Calculated properties

2H-silicon carbide (P63mc), (10-10) facet, 8.0-Å-thick slab passivated with hydrogen
functional: HSE06@PBE
calculated smallest direct gap: 4.226 eV
experimental value: bulk SiC (3C, F-43m): smallest direct gap 6.0 eV (298 K)